First-principles data

Task: estimate the r2SCAN result for Ba₂NiH₅ [#129].
Answer: volume per atom 15.4 Å^3/atom